Calculated properties

## α-Al2O3 in R-3c, Hf on Al's site next to Hf on Al's site, charge 0, spin 1, about Ci symmetry, nucleus: O with 3 Al at 1.83 to 1.98 Å and 1 Hf at 2.08 Å, 2.08 Å from the atom with the most spin, mean of 2 alike
r2SCAN on HSE06 geometries results
remark: the ground state is unsure
∫(ρ↑ − ρ↓) dV over the atom's Voronoi cell: 0.041 electrons

## reactant complex of the gas-phase abstraction Sc(Me-amd)Cp2 + OH → Sc(CH3NC(CH2)NCH3)Cp2 + H2O, doublet; Me-amd: N,N'-dimethylacetamidinate
PBE0-D3(BJ)//ωB97X-D3(BJ) results
remark: not checked against measurements
298 K enthalpy referenced to the isolated reactants: -30.1 kJ/mol

## a shorted capacitor of polar (Pca21) Hf0.5Zr0.5O2 (001) between RuAl(110) electrodes, 8 cation planes thick, ordered alloy, CsCl-type RuAl strained to fit the film, abrupt single-domain model, polarization counted from cubic fluorite, with 1/2 O added and 1/2 H added for each outermost cation at its top interface, polarized away from the top interface
PBEsol with a finer k-mesh on r2SCAN+rVV10 geometries results
remark: the same calculation in HSE06 missed its lab check
conduction-band offset from the electrode Fermi level (P away from the interface): 1.37 eV
electron Schottky barrier height with polarization pointing toward the interface: 1.47 eV
hole barrier Φ<sub>h</sub> at the interface with negative bound polarization charge: 2.67 eV
E<sub>F</sub> − E<sub>V</sub> at the interface that the polarisation points towards: 2.58 eV

## silicon, bismuth–vacancy pair (Bi<sub>Si</sub>–V<sub>Si</sub>), charge -1, spin 1, about C3v symmetry, nucleus: Si with 3 Si at 2.34 Å and 1 Bi at 2.71 Å, 4.51 Å from the atom with the most spin, mean of 3 alike
r2SCAN on HSE06 geometries results
remark: the isotropic part lacks core polarization
²⁹Si Fermi contact term: -17.2 MHz
²⁹Si dipolar hyperfine coupling T (A∥ = a<sub>iso</sub> + 2T): -3.53 MHz

## amorphous TiSi<sub>2</sub>O<sub>6</sub> network, one He atom, at one cell's bottleneck, in a ring of 3 Ti, 3 Si and 6 O atoms, centred 2.24 Å from the nearest atom of the undisturbed glass, closest contact He to O 2.38 Å
transition-state theory on r2SCAN+rVV10 results
remark: not checked against measurements; a learned potential made the glass; uncertain by an order of magnitude or more; a real film may be far more permeable
log10 permeability coefficient (mol m⁻¹ s⁻¹ Pa⁻¹) for that cell at 25 °C, dilute gas: -18.2
log10 permeability coefficient (mol m⁻¹ s⁻¹ Pa⁻¹) for that cell at 200 °C, dilute gas: -16.4
log10 permeability coefficient (mol m⁻¹ s⁻¹ Pa⁻¹) for that cell at 400 °C, dilute gas: -15.4
log10 permeability coefficient (mol m⁻¹ s⁻¹ Pa⁻¹) for that cell at 900 °C, dilute gas: -14.4

## beta-gallium(III) oxide in C2/m, #12, rhodium substitutional on gallium, Ga_oct site, q = 0
HSE06 results
Rh–O interatomic distance (4 closest O neighbours): 2.02 Å
longitudinal force constant Φ<sub>L</sub>(Rh–O) for the 4 O atoms nearest to Rh: 10.0 eV/Å²
distance from Rh to each of its 5th through 6th closest O neighbors: 2.06 Å
k<sub>stretch</sub>(Rh–O) for the 5th–6th nearest O: 7.6 eV/Å²

## InGaZnO4 (R3m) with As on 11.1% of the Zn sites (1.4×10²¹ cm⁻³), crystal with Ga and Zn in separate layers, periodic array of neutral dopants, at the undoped r2SCAN lattice, site symmetry 1, no spin-orbit coupling
HSE06 on r2SCAN geometries results
remark: not checked against measurements; another form is close in energy, and other methods may prefer it; the valence band edge is ill-defined
valence band edge shift due to doping (lowest split component): -0.226 eV
spectral weight in the lowest-energy level arising from valence band edge splitting: 13 %
energy of the second-lowest VBM-derived level in the doped crystal relative to the undoped VBM: -0.031 eV
spectral weight of the second-lowest sublevel of the split valence band edge: 29 %
third-lowest valence band edge sublevel shift on doping: 0.116 eV
weight of the third-lowest level split from the VBM: 19 %

## thermal ALD recipe for RhAl that doses [RhCl(CO)<sub>2</sub>]2 first, Al(CH<sub>3</sub>)<sub>2</sub>Cl second and H<sub>2</sub> last onto (110)-oriented, Al/Rh-terminated RhAl, doses: 10 Pa for 2 s then 100 Pa for 10 s then 100 Pa for 10 s, with 5 s purges
a mean-field microkinetic model on r2SCAN+rVV10//rev-vdW-DF2 (worse than guessing on published processes) results
remark: this model missed its lab check; growth from the precursor alone may be false; the model has no sink for the precursor's carbon, so any that stays limits growth; self-limited growth; the cycles swing, perhaps falsely, and their mean is taken
net Rh gain per ALD cycle at a substrate temperature of 200 °C: 11 atoms/nm²

## gaseous MoCp(CO)(NO), name: carbonyl(cyclopentadienyl)(nitrosyl)molybdenum
binary-encounter-Bethe (BEB) theory on G0W0 levels//ωB97X-D3(BJ) results
remark: not checked against measurements
electron-impact TICS at 50 eV: 23.1 Å²
electron-impact TICS at 70 eV: 24.5 Å²
electron-impact TICS at 100 eV: 24.0 Å²
electron-impact TICS at 200 eV: 19.4 Å²
electron-impact TICS at 500 eV: 11.6 Å²
electron-impact TICS at 1000 eV: 7.05 Å²

## surface-hydroxylated m-ZrO<sub>2</sub>(-111) (4.5 OH_br/nm²), I atom (bonded to Hf; one of 2 alike) of intact adsorbed HfI4, at a coverage of 0.75/nm²
r2SCAN+rVV10 results
remark: a bond of the surface opens
I-Hf bond distance: 2.79 Å
height h above the top non-H atom of the adsorbate-free slab: 4.0 Å

## Ge4Se3S in P-1, interstitial Co, an ordered alloy
r2SCAN+rVV10 with HSE06 band edges results
remark: a lower state may be missing; a further charge may be stable
lowest charge state that is stable: -1 e

## rutile SnO<sub>2</sub>(110), hydroxylated with 4.7 terminal OH/nm² and 4.7 bridging OH/nm², reaction O-ZnEt* + H2O → O-Zn(OH)* + C2H6 (co-reactant's ligand exchange; following O-H* + ZnEt2 → O-ZnEt* + C2H6; the grafted Zn is bonded to one O and one OH of the surface), 1.29 nm² simulation cell
RPBE//r2SCAN+rVV10 results
remark: r2SCAN+rVV10 missed its lab check on barriers; a lower path may exist; other bonds change too; sensitive to the slab's thickness
E<sub>a</sub>,rev (from adsorbed products): 1.39 eV

## aluminum nitride, cobalt substitutional on aluminum, charge +1, spin 5/2, about C3v symmetry, nucleus: Al with 4 N at 1.89 Å, 4.99 Å from the atom with the most spin
HSE06 results
remark: the isotropic part lacks core polarization
isotropic ²⁷Al HFCC: 0.19 MHz
²⁷Al dipolar hyperfine coupling b (A<sub>∥</sub> = a<sub>iso</sub> + 2b): 0.16 MHz

## quartz (silicon dioxide) in P3<sub>2</sub>21, #154, carbon-sulfur pair (C<sub>Si</sub>–S<sub>O</sub>), ground-state configuration in each charge state
r2SCAN results
remark: the supercell may bias an open shell's anisotropy; not checked against measurements
lowest principal value of the defect elastic dipole, q = +1, Fermi energy at the valence-band maximum (expansion positive): -7.9 eV
elastic dipole tensor, middle principal component, q = +1, E<sub>F</sub> at VBM, positive if the defect expands the lattice: -4.5 eV
P<sub>max</sub>(q = +1, E<sub>F</sub> = E<sub>VBM</sub>), largest eigenvalue of the elastic dipole tensor (positive = expansion): 12.7 eV

## single manganese adatom at the B-type step edge, with its triangular microfacet, on platinum (111)
RPBE results
remark: the same calculation in r2SCAN+rVV10 missed its lab check on barriers
migration barrier on the upper terrace, by hopping: 0.160 eV
diffusion barrier for hopping along the lower step edge: 0.263 eV
energy barrier for an adatom at the upper step edge to hop down to the lower terrace: 0.431 eV
excess energy of the hop-down transition state over the terrace-hop transition state: 0.339 eV
downhill exchange barrier at the step, from the upper edge: 0.560 eV
excess energy of the exchange-descent transition state over the terrace-diffusion transition state: 0.468 eV

## gallium(III) arsenide, nickel substitutional on gallium, charge state 0, 3 unpaired spins, defect concentration 1e20 cm⁻³
r2SCAN + T-matrix and Boltzmann transport results
remark: this method missed its lab check; leaves out scattering by the defect's spin or reorientation
mean inverse phonon lifetime at 0.5 THz from the defect mass difference alone: 0.00028 ns⁻¹
mean inverse phonon lifetime at 1 THz from the defect mass difference alone: 0.0053 ns⁻¹
mean inverse phonon lifetime at 1.5 THz from the defect mass difference alone: 0.041 ns⁻¹
mean inverse phonon lifetime at 2 THz from the defect mass difference alone: 0.31 ns⁻¹
mean inverse phonon lifetime at 3 THz from the defect mass difference alone: 1.3 ns⁻¹
mean inverse phonon lifetime at 4 THz from the defect mass difference alone: 0.20 ns⁻¹